Within r2SCAN+rVV10, amorphous La85Ta9Hf6 oxide (remark: a learned potential made the glass; this method failed its lab check; its conductivities tend to be low) is found to have a vibrational thermal conductivity at 100 K in the Allen–Feldman model of 0.418 W/(m·K), a vibrational thermal conductivity at 150 K in the Allen–Feldman model of 0.540 W/(m·K), a vibrational thermal conductivity at 200 K in the Allen–Feldman model of 0.619 W/(m·K), a vibrational thermal conductivity at 250 K in the Allen–Feldman model of 0.669 W/(m·K), a vibrational thermal conductivity at 400 K in the Allen–Feldman model of 0.742 W/(m·K) and a vibrational thermal conductivity at 500 K in the Allen–Feldman model of 0.763 W/(m·K). non-crystalline SiAlLaON (19.4 at.% Si, 12.7 at.% Al, 5.2 at.% La, 56.4 at.% O and 6.3 at.% N) was studied in r2SCAN (remark: a learned potential made the glass), where its low-frequency dielectric constant equals 7.897. amorphous Si94Zr6 oxynitride with 28% N was studied in r2SCAN+rVV10 (remark: a learned potential made the glass), where its cv (harmonic, 500 K) equals 0.912 J g⁻¹ K⁻¹ and its cv (harmonic, 600 K) equals 0.974 J g⁻¹ K⁻¹. Within HSE06, Se_N in non-crystalline Si3N4 (site average) (remark: this method missed its lab check in oxides; a learned potential made the glass; only 2 of 6 sites gave a value) is found to have an ε_vert(-1→0) − E_VBM of 0.93 eV and a -1 → 0 charge transition level below the conduction band bottom, atoms fixed in the relaxed structure of charge state -1 of 3.10 eV. non-crystalline aluminum silicon strontium oxide (Si/(Al+Si+Sr) = 0.33, Sr/(Al+Si+Sr) = 0.25) was studied in r2SCAN+rVV10 (remark: a learned potential made the glass), where its density (d) equals 3.159 g/cm3, its elastic modulus equals 77.387 GPa, its mean coordination of the cations equals 4.753, its average bond distance equals 2.033 angstrom and its per-atom formation energy equals -3.198 eV per atom. amorphous Zr50Nb29Ta21 was studied in r2SCAN (remark: a learned potential made the glass; some cells are partly ordered; this method failed its lab check), where its total thermal conductivity at 100 K equals 2.33 W/(m·K), its total thermal conductivity at 150 K equals 3.33 W/(m·K), its total thermal conductivity at 200 K equals 4.31 W/(m·K), its total thermal conductivity at 250 K equals 5.28 W/(m·K), its total thermal conductivity at 400 K equals 8.22 W/(m·K) and its total thermal conductivity at 500 K equals 10.2 W/(m·K). Within r2SCAN, non-crystalline tantalum germanium niobium oxide (Ge/(Ta+Ge+Nb) = 0.2, Nb/(Ta+Ge+Nb) = 0.13) (remark: a learned potential made the glass) is found to have a low-frequency dielectric constant of 16.863. Within r2SCAN+rVV10, non-crystalline LaSiAlON (14.1 at.% La, 13.3 at.% Si, 11.7 at.% Al, 51.7 at.% O and 9.1 at.% N) (remark: a learned potential made the glass) is found to have a cv (harmonic, 500 K) of 0.585 J g⁻¹ K⁻¹ and a cv (harmonic, 600 K) of 0.613 J g⁻¹ K⁻¹.